DFT results

* Cu4PtRh (110) surface (P4/mmm), slab thickness = 3.8 Å: TM (remark: doubtful: it includes the strain energy of another functional's geometry) surface energy 2.4 J/m2
* In2Al3P4Sb (Cm), (010) surface, 8.2 Å film: HISS (remark: doubtful: it includes the strain energy of another functional's geometry) surface energy 0.8 J/m2
* V2Pt (I4/mmm), (101) surface, 12.9 Å film: MEAM (force field) surface energy 2.6 J/m2
* Ti4IrAu (P4/mmm), (110) surface, 6.4 Å film: GGA-PBEsol surface energy 2.2 J/m2
* Mg4YPt2 (P42/mnm), (001) surface, 11.1 Å film: PET-OMAD-S (machine-learned potential) surface energy 1.1 J/m2
* AlCoVTi (110) surface (F-43m), slab thickness = 4.2 Å: PBEsol+SOC (remark: doubtful: it includes the strain energy of another functional's geometry) surface energy 2.2 J/m2
* Ti5CrN6 (C2/m), (010) surface, 13.3 Å film: HSE06 hybrid DFT (remark: not the ground state; doubtful: it includes the strain energy of another functional's geometry) surface energy 2.8 J/m2
* Cu2SnP2 (P-3m1), (10-11) surface, 5.9 Å film: HSE06 hybrid DFT (remark: doubtful: it includes the strain energy of another functional's geometry) surface energy 0.5 J/m2
* Al2RhNb (110) surface (P4/mmm), slab thickness = 10.4 Å: DFT-LDA (remark: doubtful: it includes the strain energy of another functional's geometry) surface energy 2.2 J/m2
* InCd2NaS4 (100) surface (I-42m), slab thickness = 15.1 Å: DFT-LDA (remark: doubtful: it includes the strain energy of another functional's geometry) surface energy 0.7 J/m2
* CuZr6Te2 (10-10) surface (P-62m), slab thickness = 19.7 Å: optPBE-vdW (remark: doubtful: it includes the strain energy of another functional's geometry) surface energy 1.3 J/m2
* gallium tantalate (110) surface (C2/m), slab thickness = 10.8 Å: CHGNet 0.3.0 (machine-learned potential) surface energy 0.5 J/m2
* CrCa3N3 (001) surface (Cmcm), slab thickness = 5.0 Å: GGA-PBEsol surface energy 0.9 J/m2
* Au3Rb5O2 (100) surface (Pbam), slab thickness = 7.3 Å: PET-MAD-S 1.6+D3(BJ) (machine-learned potential) surface energy 0.4 J/m2
* indium arsenide (001) surface (P42/mnm), slab thickness = 10.8 Å: WC (remark: doubtful: it includes the strain energy of another functional's geometry) surface energy 0.5 J/m2; vs measured: InAs (F-43m): surface energy = 0.43 J/m² (single crystal, (110) face, indentation)
* Rh2CrTe4 (110) surface (C2/m), slab thickness = 7.5 Å: r2SCAN meta-GGA surface energy 0.7 J/m2